Calculated properties

When the point defect Li(Zn) in triclinic GaZn3AgS5 in No. 1 is calculated with r2SCAN, against HSE06's band edges, the ionization energy of the deepest defect level, measured from the nearer band edge is 0.36 eV and the acceptor level above the VBM is 0.36 eV.
When a (110)-oriented surface of orthorhombic MgGe2O5 in No. 63 is calculated with DFT (r2SCAN), the valence band maximum below the vacuum level is 7.12 eV.